Crystal; Symmetry; System; Method; Remark; Isotropic ⁵¹V hyperfine coupling a [MHz]; Axial ⁵¹V hyperfine coupling b (A∥ = a + 2b) [MHz]
4H-SiC; P63mc; F on C's site next to vanadium (V, which isn't a vacancy) on Si's site, 4H polytype, charge -1, spin 3/2, on the hexagonal site of Si and the quasi-cubic site of C, about Cs symmetry, nucleus: V with 1 F at 1.97 Å and 3 C at 2.04 to 2.13 Å, part of the defect and with the most spin; DFT-HSE06; "transition-metal guests' couplings missed their lab check; the orbital term is left out, and may be large"; -43.7; 35.5